First-principles data

* orthorhombic intermetallic Sc2Cd3In3 (Pmmm, no. 47), elements: Cd and In: r²SCAN ΔE for the lowest-energy Cd↔In site swap -0.03 eV